First-principles data

formula	symmetry	case	functional	remark	magnetic moment [μB per atom]	experimental value
Sn2MnTe4	C2/m, monoclinic	spins up-up-down	SOGGA	-	0.2	-
RhNi4	I4/mmm, tetragonal	-	LDA	-	0.6	-
Fe5PtPdNi	Imma, orthorhombic	-	r²SCAN	-	2.0	-
Fe2AlGe	Fmm2, orthorhombic	spins alternating (010) planes	GGA-PBEsol	doubtful	0.0	-
MgFe2Pd9	I4/mmm, tetragonal	I4/mmm order with 67% unlike pairs	r²SCAN	-	0.8	-
Mn2Pt5Co	P3m1, trigonal	+3% biaxial strain in the (0001) plane	r²SCAN	-	1.4	-
CoRuNi2Cu8	I4/mmm, tetragonal	-	HLE17	-	0.3	-
TlCrO2Cl2	Pmm2, orthorhombic	spins alternating (001) planes	rVV10	-	0.0	-
Ti2Ta2CoAl7	Imm2, orthorhombic	-1.5% biaxial strain in the (001) plane	r²SCAN	-	0.1	-
MnNiSi	P6_3/mmc, hexagonal	at 3 GPa	HSE06	-	1.3	MnNiSi (orthorhombic Co2P type, Pnma) at ambient pressure: saturation moment per atom = 0.837 μB (powder, Faraday method)
Mn3Sn	P6_3/mmc, hexagonal	at 4 GPa	rVV10	-	1.2	-
CoPd2Zn	P4mm, tetragonal	-	BLYP	-	0.4	-
PuGe	Pnma	+1% biaxial strain in the (100) plane	GGA-PBEsol	-	2.9	-
TaRuCoGa	F-43m, cubic	+2% biaxial strain in the (111) plane, other dimensions held	HSE06	-	0.2	-
LaCe2In2	Imm2, orthorhombic	-	MS-PBEl	-	0.4	-
ZnCrSi4O10	P4/ncc, tetragonal	-	LDA+U	-	0.2	-
Co2Se	Cmcm, orthorhombic	-	SCAN+rVV10	-	1.0	-
FeMnSe3	Cmc2_1, orthorhombic	-	MS-B86bl	-	0.5	-
Ba2FeNbO6 (barium iron niobate)	P4/mmm, tetragonal	started as P4/mmm	r²SCAN	-	0.5	-
Mn5V3	Cmmm, orthorhombic	-	AM05	doubtful	0.8	-
MnAuLi	I4mm, tetragonal	spins 120° spiral	BLYP	-	0.0	-
MnRu4Pb3	I4/mmm, tetragonal	+1.6% biaxial strain in the (001) plane, other dimensions held	HSE06	-	0.0	-
Nd2CuO4 (neodymium cuprate)	I4/mmm, tetragonal	-	HSE06	doubtful	0.7	-
Ti2NbVO8	P2/m	+0.5% biaxial strain in the (001) plane	r²SCAN	-	0.2	-
CdMn3Se2Te2	R3m, rhombohedral	at 0.5 GPa	r²SCAN	not the ground state	1.9	-
Fe3AlN4	R3m, rhombohedral	+2.4% biaxial strain in the (0001) plane, other dimensions held	GGA-PBEsol	doubtful	0.0	-
FePd6Au	P4/mmm, tetragonal	-	GGA-PBEsol	-	0.6	-
CsMnRuO6	P-31m, trigonal	-	HSE06	doubtful	0.2	-
Na3PuO4	Fmmm	+1.2% biaxial strain in the (001) plane	HSE06	-	0.4	-
NbRuCo4	F-43m	+1.5% biaxial strain in the (111) plane	LDA	-	0.7	-
Mo2Pt2Se5Te3	Pm, monoclinic	on the lattice of Hf2Pt2Se5Te3	r2SCAN+rVV10	-	0.2	-
MoGa2SbO8	Cmmm, orthorhombic	-	r²SCAN	not the ground state	0.1	-